formula, symmetry, system, theory, remark, result
TiZn, P4/mmm, "(101) surface, 4.5 Å film", r2SCAN+rVV10, -, surface energy 2.09 J/m2
V₃Te₂, I4/mmm, "two-dimensional structure, 1 layer", MS-PBEl, doubtful: it includes the strain energy of another functional's geometry, formation energy -0.26 eV/atom